Calculated properties

r²SCAN+SOC run on ordered Ta0.1875Nb0.8125 [Amm2], neutral antisite Nb on the Ta sublattice (next to 6 Nb and 2 Ta), in the tantalum-rich limit, using a cell of 32 atoms (remark: doubtful: it includes the strain energy of another functional's geometry) finished: formation energy = -0.01 eV